DFT results

| Formula | Space group | System | observed | Functional | Remark | Result |
|---|---|---|---|---|---|---|
| Ta-W compound Ta3W5 | Im-3m | neutral W antisite on the Ta site (W_Ta), supercell of 32 atoms, under tungsten-rich conditions | - | PET-MAD-S 1.6 (machine-learned potential) | - | formation enthalpy -0.1 eV |
| Sr-Bi compound Sr3Bi2 | P-3m1 | (11-20) slab, film 8.4 angstroms in thickness | - | HSE06 | - | specific surface energy 0.5 J m⁻² |
| YAuO | P4/nmm | La substituting for Y, 1 in 8 | - | N12 | - | energy of substitution 0.1 eV |
| Nb-Ru-Co compound Nb4Ru5Co | C2/m | - | - | PBEsol | - | density of states N(E) averaged over approximately E_F ± 0.2 eV 0.606 states/eV per atom; Hill shear modulus 96.18 GPa; Young's modulus (Voigt–Reuss–Hill average) 256.9 GPa; Poisson's ratio (Voigt–Reuss–Hill average) 0.335; polycrystalline longitudinal sound velocity 6.074 km/s; aggregate shear-wave velocity V_S 3.023 km/s |
| AcLaBa2O4I2 | Amm2 | - | - | r²SCAN | - | average distance between La and its 4 nearest neighbours 2.330 Å |
| B6C | R-3m | Ga replacing C (Ga_C), 1/8 substitution | - | PET-OMAD-S (machine-learned potential) | - | energy of substitution 0.4 eV |
| BiAlO3 | - | (100) film, about 8 Å thick (on the ordered crystal's own axes), with Y for the outermost Bi | - | r²SCAN | - | calculated bandgap 3.2 eV |
| Mg2Pt9Ag | P4/mmm | Cu substituting for Mg, 1 in 4 | - | rev-vdW-DF2 | - | density of states N(E) averaged over approximately E_F ± 0.4 eV 0.818 states/eV per atom |
| potassium lithium copper chloride (KLiCu2Cl4) | I222 | - | - | HISS | - | calculated bandgap 4.4 eV |
| hafnium cobalt germanide (Hf2Co3Ge) | P63/mmc | (10-10) slab, film 4.3 angstroms in thickness | - | optPBE-vdW | - | E_vac − E_F 4.1 eV |
| niobium molybdenum nitride (NbMoN) | P3m1 | (11-20) slab, film 7.7 angstroms in thickness | - | MS0 | - | E_vac − E_F 3.7 eV |
| Ni2GeO4 | Fd-3m | Se replacing Ni (Se_Ni), 25% Se doping | - | r²SCAN | doubtful: the cell's symmetry or starting geometry may have kept it from a lower structure | calculated largest eigenvalue gap in the neighborhood of the Fermi level 0.350 eV; calculated occupied-unoccupied gap 0.350 eV |
| SiN2 | Pa-3 | Ru replacing Si (Ru_Si), 1/16 substitution | - | MACE-MPA-0 (machine-learned potential) | - | energy of substitution 4.2 eV |
| ilmenite-type NbLiO3 | R-3 | - | NbLiO3 (trigonal, R3c): band gap = 4.0 eV | DD-RSH-CAM | - | calculated largest eigenvalue gap in the neighborhood of the Fermi level 7.071 eV; calculated occupied-unoccupied gap 7.071 eV |
| strontium hafnium titanium oxide (Sr4Hf2Ti2O11) | Pm | - | - | HSE06 | - | calculated bandgap 0.0 eV |
| CoTeI | C2/m | - | - | LDA+U | - | bulk modulus 31 GPa |
| Sr3ZnTa2O9 | P-3m1 | - | - | MACE-MPA-0+D3(BJ) (machine-learned potential) | - | formation energy from the elements -3.0 eV atom⁻¹ |
| KHS | Cmcm | Sb replacing S (Sb_S), 1/8 substitution | - | SCAN | - | total spin magnetic moment of the cell 1 μ_B; maximum site-projected spin moment 0.316 μ_B |
| Ba-Ag-Sn compound Ba3Ag2Sn2 | - | (001) surface slab, roughly 8 angstroms thick, using the ordered phase's crystallographic axes, outermost tin atoms replaced by indium | - | HSE06 | - | E_vac − E_F 2.6 eV |
| U-Au-Cu compound UAuCu4 | F-43m | neutral Au antisite on the U site (Au_U), 24 atoms per supercell, pure elements as reference | - | PET-OMat-S (machine-learned potential) | not the ground state | formation enthalpy 0.4 eV |
| WNb2S4Se2 | - | ultrathin sheet | - | r²SCAN | - | a 5.785 Å; lattice constant b 10.04 Å; thickness between the outermost atoms 3.254 Å |
| K2NiF4-type ZrBa2O4 | - | Ta replacing Zr (Ta_Zr), 1/5 substitution | - | r²SCAN | doubtful | total spin magnetic moment of the cell 0.111 μ_B; maximum site-projected spin moment 0.025 μ_B |
| niobium tin platinum sulfide (NbSnPt2S8) | C2/m | neutral Pt antisite on the S site (Pt_S) (site 2 of 4), periodic cell with 24 atoms | - | r²SCAN+rVV10 | - | mean outward relaxation of the nearest neighbours around the defect -0.217 Å; greatest distance moved by any host atom 1.240 Å |
| Ba-Pt-Cu compound BaPtCu | P-6m2 | La replacing Ba (La_Ba), 1/8 substitution | - | r²SCAN+D3(BJ)-ATM | - | energy of substitution -0.7 eV |